Calculated properties

[harmonic transition-state theory on rev-vdW-DF2] N2H4* → NH2NH* + H* on EtCp-precovered Rh(211) (1.7 EtCp/nm²), slab area 1.78 × 10⁻¹⁴ cm² per cell (remark: this method missed its lab check on clean surfaces' barriers; any barrier to entering the layer is left out): log10(reaction probability per collision from the gas) at 300 °C, site blocking by the layer ignored = 0.0
[rev-vdW-DF2] stepped Mo(321) with one Mo atom at a depth of 4.0 Å replaced by Sc: Sc height above the topmost atoms of the clean surface = -4.00 Å, off-center displacement of Sc = 0.01 Å, distance between Sc and the closest Mo atom = 2.76 Å, Bader charge on Sc = 1.20 e, largest atomic displacement in the host lattice = 0.09 Å
[r²SCAN ΔSCF] monoclinic ZrO2 (space group P21/c), Cl on O's site next to Sr on Zr's site, charge -1, on the O site with 3 Zr at 2.05 to 2.16 Å, atom: Cl with 4 Zr at 2.45 to 3.27 Å, 9 O at 2.60 to 3.02 Å and 1 Sr at 2.75 Å, part of the defect (remark: such values missed their lab check, which had only other elements): Cl 2p XPS chemical shift vs. Cl on the O site (q = +1) = -0.56 eV, Cl 2p initial-state CLS vs. Cl_O (q = +1) = -0.61 eV, final-state component of the Cl 2p CLS (vs. Cl_O with q = +1) = 0.05 eV
[rev-vdW-DF2] the reaction Zn(C2H5)2* → Zn(C2H5)* + C2H5* on Ir(111) precovered with 2.5 Me-amd per nm², 1.61 nm² cell, Me-amd: N,N'-dimethylacetamidinate (remark: this method missed its lab check on clean surfaces' barriers; the saddle is mainly another motion than the bond's breaking): energy of the activated complex relative to the reactant in the gas phase = -1.09 eV
[HSE06 (partly with r²SCAN force constants) + T-matrix and Boltzmann transport] beta-silicon nitride (space group No. 176), phosphorus substituting for nitrogen (P_{N}), Wyckoff 6h N site, charge state -2, off-centre P, phonon–carrier scattering neglected, nd = 1×10²⁰ cm⁻³ (remark: the same calculation in r2SCAN missed its lab check on dopants that give free carriers; the defect's scattering is probably a little low; this method makes the pure crystal's conductivity far too high): average inverse relaxation time for phonon-defect scattering at 2 THz (force-constant change ΔK only) = 0.69 ns⁻¹, average inverse relaxation time for phonon-defect scattering at 3 THz (force-constant change ΔK only) = 6.9 ns⁻¹, average inverse relaxation time for phonon-defect scattering at 4 THz (force-constant change ΔK only) = 19 ns⁻¹, average inverse relaxation time for phonon-defect scattering at 6 THz (force-constant change ΔK only) = 190 ns⁻¹, average inverse relaxation time for phonon-defect scattering at 8 THz (force-constant change ΔK only) = 210 ns⁻¹, average inverse relaxation time for phonon-defect scattering at 12 THz (force-constant change ΔK only) = 190 ns⁻¹
[harmonic transition-state theory on rev-vdW-DF2] reaction TiCl4* → TiCl3* + Cl* on Al-terminated γ-TiAl(110) precovered with 17.5 Al per nm², slab area 1.37 × 10⁻¹⁴ cm² per cell (remark: this method missed its lab check on clean surfaces' barriers; DFT didn't follow the whole path; may be too fast, as any rise to the separated fragments isn't counted): log10(kf/s⁻¹) at 200 °C = 10.4, log10(kf/s⁻¹) at 300 °C = 10.8, log10(kf/s⁻¹) at 400 °C = 11.1, log10 of the reactive uptake coefficient per gas-surface collision at T = 300 °C = 0.0
[r²SCAN molecular dynamics] clean Pt(111) + 1.2 Cl/nm², recoil ejection of Cl from the surface, primary knock-on atom Cl in the topmost position, 3 Cl–Pt bonds to the slab, directed along the normal toward vacuum, 0.80 nm² cell, 0 K (remark: this method missed its lab check on differences between elements' cohesive energies; r2SCAN probably overstates the slab's magnetism; from the kinematics of one elastic head-on hit from behind, so not a sputtering threshold): lowest helium ion kinetic energy that can impart the threshold recoil = 8.10 eV, lowest neon ion kinetic energy that can impart the threshold recoil = 3.19 eV, lowest argon ion kinetic energy that can impart the threshold recoil = 2.96 eV, lowest krypton ion kinetic energy that can impart the threshold recoil = 3.53 eV, lowest xenon ion kinetic energy that can impart the threshold recoil = 4.41 eV, threshold electron energy for knock-on ejection = 45.7 keV
[BEEF-vdW on rev-vdW-DF2 geometries] clean (10-10) facet of GaN, ordered monolayer of the carboxylic acid C9H18O2 (R-COOH → RCOO* + H*, R = octyl, H* on a surface anion), 4.06 molecules/nm², 2 per cell (remark: not checked against measurements): grafting energy per molecule from the vapour onto the ungrafted surface (favourable when negative) = -3.39 eV
[rev-vdW-DF2] SiH3Cl adsorbed on Si-terminated CoSi2(111) precovered with 2.7 Me-amd per nm², 1.49 nm² cell, Me-amd: N,N'-dimethylacetamidinate (remark: the layer has a lower arrangement that the search missed): Bader charge on the adsorbate (net) = -0.11 e, adsorption-induced work function shift Δφ = 0.53 eV, highest adsorbate normal-mode frequency (harmonic approximation) = 2229 cm-1
[HSE06 on r²SCAN geometries] amorphous In-Ga-Zn-O (In:Ga:Zn = 1:2:1), O atom (bonded to 2 In, 1 Ga and 1 Zn; 3.85 Å from the defect) at interstitial H (charge -1; as a hydroxyl; nearest metals Ga at 2.5 Å, Ga at 2.5 Å, Ga at 2.8 Å, In at 2.8 Å and In at 3.0 Å) (remark: such values missed their lab check; a learned potential made the glass; it may ionize in a larger cell; metals trap two of the electrons, and in HSE06 such forms are almost never as stable as charge +1; includes a lasting rearrangement of the glass): C_Q (e²qQ/h) of ¹⁷O = -2.94 MHz
[CCSD(T)//ωB97X-D3(BJ)] gas-phase ion-pair formation e⁻ + GeCl2(NHMe2) → GeCl(NHMe2)⁺ + Cl⁻ + e⁻ (remark: not checked against measurements): thermochemical onset at 0 K = 6.69 eV
[r²SCAN ΔSCF] amorphous In-Ga-Zn-O (In:Ga:Zn = 1:4:1), Ga atom (with a share of the trapped electrons; neighbours O at 1.94, 1.94, 1.95 and 2.22 Å; nearest metal Ga at 2.42 Å; 1.72 Å from the defect) at an O vacancy (charge 0; the missing O was bonded to 3 Ga; nearest metals Ga at 1.2 Å, Ga at 1.7 Å, Ga at 3.0 Å, Zn at 3.1 Å and Ga at 3.5 Å) (remark: not checked against measurements; a learned potential made the glass): Ga 2p core-level binding energy shift relative to the Ga average in the defect-free film = -0.67 eV